Calculated properties

single WSe2 sheet on a polar monolayer In2S3 substrate of the α-In2Se3 structure type, √3×√3 polar layer rotated 30° and strained to the 2×2 WSe2 lattice, with its polarization and tetrahedrally coordinated side toward the overlayer by HSE06-D3(BJ) on r²SCAN+rVV10 geometries (remark: not checked against measurements) → electrostatic potential step (vacuum above minus below) 1.727 V
the aqueous cleavage of the Ti-O bond of Ti(OH)3-OTi(OH)3 (a cluster model of TiO2) by OH⁻, 1 further explicit water, etchant at 1 mol/L, hydrolysis by ωB97M-V/SMD//B3LYP-D4 (remark: this method missed its lab check; the change with temperature is unreliable; the metal has fewer neighbors than in many solids, so may react far more easily than its film; the metal may hold too few waters; with so few waters the barrier may be far off; ωB97M-V's barriers on metals are below measured ones; forms with a further bridge, which can be much lower, were left out) → Gibbs energy barrier at 80 °C (largest rise from the reactants or any minimum reached first) 29.0 kJ/mol, log10 of the Eyring rate per bond in s⁻¹ (80 °C, 1 mol/L of etchant) 8.6
initially bare GaAs(110), after adsorbing 8.9 O per nm², 1.35 nm² cell by rev-vdW-DF2//r²SCAN+rVV10 (remark: a rebuilt layer, which a real surface needn't reach; r2SCAN+rVV10 missed its lab check on level shifts) → shift of the vacuum level from the unmodified surface (against the potential deep in the slab) 0.12 eV
Ru [P63/mmc], Ta on Ru's site, 96-site supercell by r²SCAN → magnetic moment of Ta 0.00 μB
SiO2 on Si3N4, N atom (bonded to 1 H at 1.01 Å and 2 Si at 1.71 to 1.75 Å; 5.1 Å from the defect's centre; 2.9 Å into the amorphous Si3N4 from the other interface) at an N vacancy (charge 0; spin moment 1 μB; 5.8 Å into the amorphous Si3N4 from the interface) in a stack by HSE06 ΔSCF (remark: atoms' shifts narrowly missed their lab check; one small model of the interface; the mean of any spin-split line; atoms move off their sites; a lower structure may be missing) → core-level N 1s binding-energy shift (relative to the same atom without the defect) 0.12 eV
α-Al2O3 [R-3c, rhombohedral], Ta at an interstitial site, overall spin moment 0 μB when the defect charge is +3, 1 μB when it is +2, metastable arrangement when it is +2 by HISS (remark: one charge is never the lowest (negative U); it has rearranged away from the named sites; such values missed their lab check) → relaxation energy (charge +3, from the geometry of charge +2) 1.19 eV, Huang Rhys factor (charge +3, from the geometry of charge +2) 17, effective phonon energy (charge +3, along the +3/+2 configuration coordinate) 61 meV, relaxation energy (charge +2, from the geometry of charge +3) 1.17 eV, Huang Rhys factor (charge +2, from the geometry of charge +3) 17, effective phonon energy (charge +2, along the +3/+2 configuration coordinate) 60 meV
Ni2Si [Pnma], interstitial Ar, most stable site, Ar takes a site of Si and pushes that atom out, Ar next to 9 Ni and 1 Si, host Si/Ni displaced off the lattice sites, Ar taken from Ar gas by r²SCAN (remark: not checked against measurements; the whole cell distorts with the interstitial, so it may depend much on the cell's size; the small cell strains the interstitial, raising its energy) → solution energy (without zero-point energy) 11.15 eV, solution energy (with zero-point energy) 11.19 eV
HfO4Zr [Pc, monoclinic], vacant Hf site, total magnetic moment 1 μB for q = -1 and 0 μB for q = -2 by HISS (remark: the host also self-traps holes; from an extrapolated curve; such barriers missed their lab check, and real ones can be far lower) → classical capture barrier from the configuration-coordinate curves (hole capture at charge -2) 0.10 eV
diamond (C), Mg substitutional next to H at an interstitial site, charge -1, Cs symmetry, local vibrational mode: the highest of 4, mainly a stretch of C-H by r²SCAN (remark: may depend on the cell's size and k-points; rough, as the stretch pulls hard on its neighbours) → harmonic wavenumber 3897 cm-1, harmonic wavenumber (D in place of the defect's H) 2832 cm-1, harmonic wavenumber (¹³C in place of ¹²C at a C 1.03 Å from the defect's H) 3890 cm-1
first saddle point on the reaction path for Ti–O bond rupture by HF in water-solvated Ti(OH)2F-OTi(OH)3 (cluster model for TiO2), 3 further explicit waters, etchant at 1 mol/L, a path on which the metal first binds the new group; at this point: Ti-F forms by ωB97M-V/SMD//B3LYP-D4 → Ti-O Wiberg bond order (bond to the leaving group) 0.96, intrinsic atomic orbital charge on the central Ti 1.56 e, intrinsic atomic orbital charge on the leaving O -0.71 e, Ti-F Wiberg bond order (forming bond) 0.08
cubic AlRu [Pm-3m, cubic], Sc on the Ru site by RPBE on r²SCAN geometries (remark: not checked against measurements) → solution energy (against bulk Sc and bulk Ru) 0.33 eV
gaseous RuH(PF3), name: hydrido(trifluorophosphine)ruthenium by binary-encounter-Bethe (BEB) theory on Hartree-Fock orbitals with an ωB97M-V threshold (remark: not checked against measurements) → electron-impact ionization rate coefficient (Maxwellian electrons, kT = 2 eV) 3.7e-16 m³/s, electron-impact ionization rate coefficient (Maxwellian electrons, kT = 3 eV) 2.6e-15 m³/s, electron-impact ionization rate coefficient (Maxwellian electrons, kT = 5 eV) 1.5e-14 m³/s
a-HfO2/ML-WSe2, Hf atom (bonded to 5 O at 2.00 to 2.11 Å; 2.0 Å from the defect's centre; 6.2 Å into the amorphous HfO2 from the interface) at an O vacancy (charge 0; 6.4 Å into the amorphous HfO2 from the interface) in a stack by HSE06 ΔSCF on HSE06+D3(BJ) geometries (remark: atoms' shifts narrowly missed their lab check; one small model of the interface; the frozen core made Hf's shifts 21% too large in test molecules) → core-level Hf 4f binding-energy shift (relative to the mean line inside the amorphous HfO2 without the defect) -0.66 eV
dehydrated amorphous SiO2 with strained, exposed Si sites and 1.4 free OH/nm², C atom (bonded to H, 2 C and Ru; one of 5 alike) of intact adsorbed (2,4-dimethylpentadienyl)(ethylcyclopentadienyl)ruthenium, adsorbate coverage of 0.69 per nm² by HSE06 ΔSCF on r²SCAN+rVV10 geometries (remark: not checked against measurements; one small patch, and a learned potential made the glass; the surface is metastable, as it has a lower form) → core-level C 1s binding-energy shift (relative to C bonded to H, 2 C and Ru in gaseous Ru(EtCp)(dmpd), a mean over 5 such atoms) 1.98 eV
the reaction RhH(CO)4* → Rh(CO)4* + H* on Rh(111) precovered with 7.9 CO per nm², 1.01 nm² cell by optB88-vdW//rev-vdW-DF2 (remark: the same calculation in rev-vdW-DF2 missed its lab check on clean surfaces' barriers; only an estimate, as no saddle converged) → energy of the transition state relative to the gas-phase reactant -2.54 eV
diamond cubic Si [Fd-3m], Zn on Si's site next to interstitial Co, net spin 1 μB at charge 0 and 2 μB at charge -1 by HSE06 (remark: the spin is unsure) → transition level above valence band (0/-1) 0.38 eV, transition level below conduction band (0/-1) 0.76 eV